Simulation summary

formula; space group; system; theory; remark; result
trigonal ordered MoSe1.5Te0.5; P3m1, trigonal; neutral interstitial Te, supercell size: 24 atoms; vdW-DF-cx; doubtful: the cells may differ in a second way, such as a distortion that only some of them made, so their differences needn't come from the stated change; theoretical gap between filled and empty levels 0.000 eV
zinc-blende HgTe; -; -; PBEsol; -; theoretical gap between filled and empty levels 0.000 eV
tetragonal ordered Sn0.1Si0.4Ge0.5; I-4m2, tetragonal; B substitutional on Si (site 1 of 2), substitution level 1/12; GFN1-xTB (tight binding); -; theoretical gap between filled and empty levels 0.000 eV
rhombohedral ordered Ge0.25Si0.75; R3m, rhombohedral; Sb substitutional on Si (next to 3 Ge and 1 Si), biaxial ε∥ = +4.5% in (0001) ({111} in cubic indices), 1/21 substitution; PBE; -; theoretical gap between filled and empty levels 0.000 eV
GeYSbTe4; -; P substitutional on Te (next to 3 Ge and 3 Sb) in a sheet, substitution level 1/16; LDA; -; theoretical gap between filled and empty levels 0.000 eV
rhombohedral BiLiO3; R-3, rhombohedral; neutral Bi vacancy, supercell size: 40 atoms; HSE06; -; "theoretical gap between filled and empty levels 1.234 eV; net spin moment of the cell 5 μB; largest spin moment on one atom 0.721 μB"
β-Ag2Se; -; S substitutional on Se, substitution level 1/8; LAK; -; theoretical gap between filled and empty levels 0.051 eV
SnBiSbSe4; R3m; -; LDA; -; theoretical gap between filled and empty levels 0.187 eV
trigonal ordered Ga0.5Al0.5P0.5Sb0.5; P3m1, trigonal; Ge substitutional on Ga, substitution level 1/9; LDA; -; theoretical gap between filled and empty levels 0.000 eV
trigonal AlGa2As2Sb; P3m1, trigonal; Pb substitutional on Ga (next to 1 As and 3 Sb), substitution level 1/8; PBE; -; theoretical gap between filled and empty levels 0.000 eV
orthorhombic ordered In0.75Ga0.25P0.25As0.75; Pmm2, orthorhombic; neutral As antisite on the Ga site, supercell size: 32 atoms; PBEsol; -; theoretical gap between filled and empty levels 0.000 eV
WO3; Pm-3m; neutral H interstitial, 32-atom cell; LDA; doubtful: the moment doesn't fit the electron count, so bands are partly filled on this k-mesh; theoretical gap between filled and empty levels 0.000 eV
trigonal ordered Sn0.5Ge0.5; P3m1, trigonal; -; HSE03; -; theoretical gap between filled and empty levels 0.020 eV
rhombohedral ordered Cd0.5Hg0.5S0.5Se0.5; R3m, rhombohedral; at a (0001) biaxial strain of -1.5%, indices referred to the ordered structure's axes; revPBE; -; theoretical gap between filled and empty levels 0.000 eV
monoclinic TeSe; C2, monoclinic; Bi substitutional on Te (site 1 of 2), 16.7% Bi substitution; PBEsol; -; theoretical gap between filled and empty levels 0.000 eV
monoclinic ordered In0.4Ga0.4Al0.2P; Cm, monoclinic; Ru substitutional on Ga (site 1 of 2), substitution level 1/6; LDA; doubtful: the moment doesn't fit the electron count, so bands are partly filled on this k-mesh; theoretical gap between filled and empty levels 0.000 eV
Au2O in the cuprite structure; -; -; LDA; -; theoretical gap between filled and empty levels 0.000 eV
trigonal Ga6P3As2Sb; P3m1, trigonal; neutral Ga antisite on the P site (site 2 of 3), supercell size: 36 atoms; PBE; -; theoretical gap between filled and empty levels 0.000 eV
trigonal Al2GaAs3; P3m1, trigonal; neutral As vacancy (next to 4 Al), supercell size: 24 atoms; HSEsol; -; theoretical gap between filled and empty levels 0.000 eV
rhombohedral SnSi13; R3, rhombohedral; neutral Xe interstitial defect, supercell size: 42 atoms; rVV10; -; theoretical gap between filled and empty levels 0.000 eV
monoclinic Zn3Be2Se2Te3; Cm, monoclinic; Bi substitutional on Te (site 2 of 3), substitution level 1/9; PBE0; -; theoretical gap between filled and empty levels 0.000 eV
monoclinic Al5GaP4Sb2; Cm, monoclinic; Mg substitutional on Al (site 3 of 5), 20% Mg substitution; HSEsol; -; theoretical gap between filled and empty levels 0.000 eV
trigonal Sn2ZrS5Se; P3m1, trigonal; As substitutional on Se, substitution level 1/4; PBE0; -; theoretical gap between filled and empty levels 0.000 eV
4H-Ge; P63/mmc; -; HSE06; -; theoretical gap between filled and empty levels 0.187 eV